First-principles data

Formula; Functional; Calculated band-gap energy [eV]; observed
zincblende AgCl; GLLB-SC; 3.14; AgCl (Fm-3m): band gap 3.2 eV (indirect)